{"compound": "Zr6C3N", "space_group": "#5", "method": "LDA", "remark": "doubtful: it includes the strain energy of another functional's geometry", "Zr3N2–Zr3C2 mixing energy (Immm endmembers as reference) [meV per atom]": -13.66}